DFT results

When CoTeS in P3m1 is calculated with r2SCAN+rVV10, the mean Bader charge (Co) is 0.46 e, the mean Bader charge (Te) is 0.10 e and the mean Bader charge (S) is -0.55 e.